V6GeP (No. 200) was studied in r2SCAN meta-GGA, where its G-modulus equals 108 GPa, its elastic modulus (E) equals 277 GPa, its Poisson ratio equals 0.28, its density ρ equals 6.68 g/cm³, its bulk modulus −V(∂P/∂V) equals 210 GPa and its universal anisotropy index A^U equals 0.03.
Within r2SCAN meta-GGA, Ni2AsTe (No. 187) is found to have a G-modulus of 39.4 GPa, an elastic modulus (E) of 107 GPa, a Poisson ratio of 0.36, a density ρ of 8.20 g/cm³, a bulk modulus −V(∂P/∂V) of 123 GPa and a universal anisotropy index A^U of 0.23.
Zn2(SO3)(SO4) (P-1) was studied in r2SCAN meta-GGA, where its G-modulus equals 25.8 GPa, its elastic modulus (E) equals 68.8 GPa, its Poisson ratio equals 0.33, its density ρ equals 3.73 g/cm³, its bulk modulus −V(∂P/∂V) equals 61.9 GPa and its universal anisotropy index A^U equals 2.0.
Within r2SCAN meta-GGA, YPdGa2Al (I-4m2) is found to have a G-modulus of 48.7 GPa, an elastic modulus (E) of 127 GPa, a Poisson ratio of 0.30, a density ρ of 6.63 g/cm³, a bulk modulus −V(∂P/∂V) of 105 GPa and a universal anisotropy index A^U of 0.08.
MgNiSi2 (P21/m) was studied in r2SCAN meta-GGA, where its G-modulus equals 48.1 GPa, its elastic modulus (E) equals 126 GPa, its Poisson ratio equals 0.32, its density ρ equals 3.92 g/cm³, its bulk modulus −V(∂P/∂V) equals 109 GPa and its universal anisotropy index A^U equals 2.8.
Within r2SCAN meta-GGA, V2Ni2Rh (C2/m) is found to have a G-modulus of 86.8 GPa, an elastic modulus (E) of 230 GPa, a Poisson ratio of 0.33, a density ρ of 8.76 g/cm³, a bulk modulus −V(∂P/∂V) of 222 GPa and a universal anisotropy index A^U of 1.2.
TaTi2Sr3O9 (No. 164) was studied in r²SCAN+U, where its G-modulus equals 106 GPa, its elastic modulus (E) equals 267 GPa, its Poisson ratio equals 0.26, its density ρ equals 6.10 g/cm³, its bulk modulus −V(∂P/∂V) equals 182 GPa and its universal anisotropy index A^U equals 0.05.
CoMgO2 (No. 11) was studied in r²SCAN+U, where its G-modulus equals 104 GPa, its elastic modulus (E) equals 261 GPa, its Poisson ratio equals 0.26, its density ρ equals 5.04 g/cm³, its bulk modulus −V(∂P/∂V) equals 179 GPa and its universal anisotropy index A^U equals 0.07.
Ba4GaSn3 (Pmm2) was studied in r2SCAN meta-GGA, where its G-modulus equals 18.1 GPa, its elastic modulus (E) equals 44.9 GPa, its Poisson ratio equals 0.24, its density ρ equals 5.18 g/cm³, its bulk modulus −V(∂P/∂V) equals 29.2 GPa and its universal anisotropy index A^U equals 0.50.
Within r2SCAN meta-GGA, AlPdTb (No. 189) is found to have a G-modulus of 35.2 GPa, an elastic modulus (E) of 94.7 GPa, a Poisson ratio of 0.34, a density ρ of 8.16 g/cm³, a bulk modulus −V(∂P/∂V) of 101 GPa and a universal anisotropy index A^U of 0.65.
AuLi3S2 (No. 72) was studied in r2SCAN meta-GGA, where its G-modulus equals 21.9 GPa, its elastic modulus (E) equals 56.1 GPa, its Poisson ratio equals 0.28, its density ρ equals 4.56 g/cm³, its bulk modulus −V(∂P/∂V) equals 42.1 GPa and its universal anisotropy index A^U equals 0.55.
Hf2Pt3Au3 (R32) was studied in r2SCAN meta-GGA, where its G-modulus equals 52.3 GPa, its elastic modulus (E) equals 144 GPa, its Poisson ratio equals 0.38, its density ρ equals 18.2 g/cm³, its bulk modulus −V(∂P/∂V) equals 200 GPa and its universal anisotropy index A^U equals 1.7.
Within r2SCAN meta-GGA, VAg2BaSeS3 (No. 1) is found to have a G-modulus of 15.2 GPa, an elastic modulus (E) of 40.0 GPa, a Poisson ratio of 0.32, a density ρ of 4.93 g/cm³, a bulk modulus −V(∂P/∂V) of 35.6 GPa and a universal anisotropy index A^U of 0.47.
GaBF4 (No. 62) was studied in r2SCAN meta-GGA, where its G-modulus equals 6.6 GPa, its elastic modulus (E) equals 16.9 GPa, its Poisson ratio equals 0.28, its density ρ equals 3.10 g/cm³, its bulk modulus −V(∂P/∂V) equals 12.0 GPa and its universal anisotropy index A^U equals 0.92.
BiPt5Fe (No. 123) was studied in r2SCAN meta-GGA, where its G-modulus equals 52.6 GPa, its elastic modulus (E) equals 143 GPa, its Poisson ratio equals 0.36, its density ρ equals 16.9 g/cm³, its bulk modulus −V(∂P/∂V) equals 172 GPa and its universal anisotropy index A^U equals 0.66.
Within r2SCAN meta-GGA, SnAuAg6 (No. 25) is found to have a G-modulus of 25.9 GPa, an elastic modulus (E) of 71.7 GPa, a Poisson ratio of 0.38, a density ρ of 11.1 g/cm³, a bulk modulus −V(∂P/∂V) of 101 GPa and a universal anisotropy index A^U of 0.31.
Cu2PtSc (No. 139) was studied in r2SCAN meta-GGA, where its G-modulus equals 51.7 GPa, its elastic modulus (E) equals 139 GPa, its Poisson ratio equals 0.35, its density ρ equals 10.6 g/cm³, its bulk modulus −V(∂P/∂V) equals 152 GPa and its universal anisotropy index A^U equals 1.0.
Within r²SCAN+U+rVV10, KFeCl4 (potassium tetrachloroferrate(III)) (No. 52) is found to have a G-modulus of 6.5 GPa, an elastic modulus (E) of 16.9 GPa, a Poisson ratio of 0.30, a density ρ of 2.35 g/cm³, a bulk modulus −V(∂P/∂V) of 14.0 GPa and a universal anisotropy index A^U of 1.3.
Fe4TmB (No. 191) was studied in r2SCAN meta-GGA, where its G-modulus equals 92.5 GPa, its elastic modulus (E) equals 232 GPa, its Poisson ratio equals 0.26, its density ρ equals 8.70 g/cm³, its bulk modulus −V(∂P/∂V) equals 158 GPa and its universal anisotropy index A^U equals 0.02.
Within r²SCAN+rVV10, C11H11BF2O3S (No. 2) is found to have a G-modulus of 4.6 GPa, an elastic modulus (E) of 12.2 GPa, a Poisson ratio of 0.34, a density ρ of 1.61 g/cm³, a bulk modulus −V(∂P/∂V) of 11.2 GPa and a universal anisotropy index A^U of 5.0.
Within r2SCAN meta-GGA, CaNiCN (P4/nmm) is found to have a G-modulus of 77.7 GPa, an elastic modulus (E) of 200 GPa, a Poisson ratio of 0.29, a density ρ of 4.71 g/cm³, a bulk modulus −V(∂P/∂V) of 155 GPa and a universal anisotropy index A^U of 1.4.
HfAg4Te4 (No. 121) was studied in r²SCAN+rVV10, where its G-modulus equals 13.6 GPa, its elastic modulus (E) equals 37.0 GPa, its Poisson ratio equals 0.36, its density ρ equals 6.97 g/cm³, its bulk modulus −V(∂P/∂V) equals 43.2 GPa and its universal anisotropy index A^U equals 0.23.
Within r2SCAN meta-GGA, ZrSc3As4 (No. 65) is found to have a G-modulus of 67.2 GPa, an elastic modulus (E) of 165 GPa, a Poisson ratio of 0.23, a density ρ of 5.35 g/cm³, a bulk modulus −V(∂P/∂V) of 100 GPa and a universal anisotropy index A^U of 0.47.
Sc4ZrZn (P4/mmm) was studied in r2SCAN meta-GGA, where its G-modulus equals 39.4 GPa, its elastic modulus (E) equals 98.5 GPa, its Poisson ratio equals 0.25, its density ρ equals 4.11 g/cm³, its bulk modulus −V(∂P/∂V) equals 65.1 GPa and its universal anisotropy index A^U equals 0.79.
Within r2SCAN meta-GGA, WTi2Ge6 (No. 21) is found to have a G-modulus of 114 GPa, an elastic modulus (E) of 271 GPa, a Poisson ratio of 0.19, a density ρ of 8.54 g/cm³, a bulk modulus −V(∂P/∂V) of 145 GPa and a universal anisotropy index A^U of 0.10.
As measured, TeF4 (P212121) has a density of 4.21 g/cm³. Within r²SCAN+rVV10, TeF4 (tellurium tetrafluoride) (No. 19) is found to have a G-modulus of 12.8 GPa, an elastic modulus (E) of 31.7 GPa, a Poisson ratio of 0.24, a density ρ of 4.78 g/cm³, a bulk modulus −V(∂P/∂V) of 19.2 GPa and a universal anisotropy index A^U of 1.1.
Zr5SnP2 (I4/mcm) was studied in r2SCAN meta-GGA, where its G-modulus equals 78.1 GPa, its elastic modulus (E) equals 195 GPa, its Poisson ratio equals 0.25, its density ρ equals 6.71 g/cm³, its bulk modulus −V(∂P/∂V) equals 130 GPa and its universal anisotropy index A^U equals 0.04.
Within r2SCAN meta-GGA, Th2Au (I4/mcm) is found to have a G-modulus of 24.5 GPa, an elastic modulus (E) of 66.9 GPa, a Poisson ratio of 0.37, a density ρ of 13.1 g/cm³, a bulk modulus −V(∂P/∂V) of 81.9 GPa and a universal anisotropy index A^U of 0.76.
LaBa2Se3 (No. 164) was studied in r²SCAN+rVV10, where its G-modulus equals 28.5 GPa, its elastic modulus (E) equals 72.0 GPa, its Poisson ratio equals 0.26, its density ρ equals 5.49 g/cm³, its bulk modulus −V(∂P/∂V) equals 51.0 GPa and its universal anisotropy index A^U equals 1.7.
W7Ti2 (No. 164) was studied in r2SCAN meta-GGA, where its G-modulus equals 90.7 GPa, its elastic modulus (E) equals 244 GPa, its Poisson ratio equals 0.35, its density ρ equals 16.1 g/cm³, its bulk modulus −V(∂P/∂V) equals 265 GPa and its universal anisotropy index A^U equals 0.24.
C8H10Br2Cl4N6O2Pd (No. 2) was studied in r²SCAN+rVV10, where its G-modulus equals 7.2 GPa, its elastic modulus (E) equals 19.0 GPa, its Poisson ratio equals 0.31, its density ρ equals 2.41 g/cm³, its bulk modulus −V(∂P/∂V) equals 14.7 GPa and its universal anisotropy index A^U equals 4.4.
Within r2SCAN meta-GGA, Rh2MgCaGe2 (No. 164) is found to have a G-modulus of 45.7 GPa, an elastic modulus (E) of 116 GPa, a Poisson ratio of 0.27, a density ρ of 6.31 g/cm³, a bulk modulus −V(∂P/∂V) of 80.2 GPa and a universal anisotropy index A^U of 1.4.